Computed values

compound  symmetry  case  experiment  functional  remark  result
BeZn₃S₂Se₂  #35  neutral point defect V_Se, 32-atom simulation cell, with respect to the elemental phases  -  DFT (r2SCAN)  -  defect formation energy 3.52 eV
BeZnS₂ (010) surface  #31  14.5 Å thin film  -  SCAN  -  electron affinity 2.91 eV
FeCo₂PdB₄  #2  -  -  DFT (r2SCAN)  -  density of states within about 0.4 eV of the Fermi level 0.384 states/eV per atom
MgGaNO  #29  -  -  hybrid DFT (HSE06)  -  calculated smallest direct gap 3.437 eV
YPdGe₂  #11  point defect Hf_Y, 1 in every 8 substituted  -  r2SCAN+SOC  -  density of states within about 0.4 eV of the Fermi level 0.314 states/eV per atom
RuCuAl₂ (110) surface  #225  4.2 Å thin film  -  rev-vdW-DF2  -  work function 4.64 eV
Bi2Te2Se  P21/m  (010) surface, 4.3 Å film  Bi2Te2Se (R-3m): band gap 0.3 eV (n-type)  hybrid DFT (HSE06)  -  calculated band gap 1.07 eV
In₂TeSe  #186  2D sheet, layer number N = 1  -  GW (G0W0 from r2SCAN)  -  calculated band gap 2.57 eV
TiV₆Mn₂ (100) surface  #12  17.6 Å thin film  -  DFT-PBEsol  -  surface energy 3.38 J/m²
iridium oxide (IrO₂)  #136  point defect Ru_Ir, 1 in every 8 substituted  -  DFT (r2SCAN)  -  lattice constant a 4.486 Å; lattice constant c 3.155 Å; mean distance from the doped site to its 6 nearest neighbours 1.974 Å; change in volume per atom -0.270 %
YSc₅InN₇  #160  neutral point defect Y_Sc (site 2 of 5), 42-atom simulation cell, with respect to the elemental phases  -  r2SCAN+rVV10  -  defect formation energy 0.77 eV
YMoN₃  #15  vanadium at the Mo position, 1 in every 8 substituted  -  DFT-PBEsol  -  net spin moment of the cell 0.926 μB; largest spin moment on one atom 0.271 μB
Mg2ZrSc5Ru4  I4/mmm  -  -  PET-MAD-S 1.6 (machine-learned potential)  -  transverse speed of sound in a polycrystal 2.909 km/s; elastic Debye temperature 359.3 K
ZrNbGa  #139  point defect Al_Ga, 1 in every 10 substituted  -  hybrid DFT (HSE06)  -  density of states within about 0.4 eV of the Fermi level 0.641 states/eV per atom
TiIrO₄  -  (110) thin film, t_film ≈ 9 Å, surface ∥ parent {100}_tet  -  HSE12s  doubtful  calculated band gap 0.35 eV
SnZrBr6  R-3  (11-20) surface, 17.1 Å film  -  DFT (LDA)  doubtful: it includes the strain energy of another functional's geometry  surface energy 0.28 J/m²